RbBa2GaTe4 (space group Pnma)
functional: r2SCAN+rVV10
bulk modulus B$_{0}$: 25 GPa

tetragonal RbYF$_{4}$ (space group P4/mmm, #123), temperature: 300
functional: Boltzmann equation in PET-MAD, on a structure that the potential relaxed and DFT didn't
ratio of coherences' conductivity κ$_{C}$ to total lattice thermal conductivity at room temperature (Boltzmann equation, machine-learned force field): 7.00 %
Γ$_{4ph}$/Γ$_{total}$ of heat-carrying modes (300 K, BTE, ML potential): 8.0 %
phonon mean-free-path at a normalised accumulated thermal conductivity of 0.5 at room temperature (Peierls–Boltzmann equation, ML interatomic potential): 6.7 nm
a-axis lattice thermal conductivity at room temperature (BTE, machine-learned potential): 4.77 W m⁻¹ K⁻¹
bb component of the lattice thermal conductivity tensor at room temperature (BTE with MLIP force constants): 4.77 W m⁻¹ K⁻¹
lattice thermal conductivity κ$_{L}$ in the c direction at room temperature from the phonon BTE with a machine learning interatomic potential: 3.24 W m⁻¹ K⁻¹